Q: What does DFT (r2SCAN) give for interstitial H in amorphous In-Zn oxide (In:Zn = 1:1) (Fermi level at the conduction band minimum, against ½H2) (remark: a learned potential made the glass; not checked against measurements)?
A: The σ$_{Ef}$ at the most stable site, over samples, q = +1 is 0.15 eV and the standard deviation across samples of the formation energy at the most stable site in charge state -1 (hydride only for charge -1) is 0.23 eV.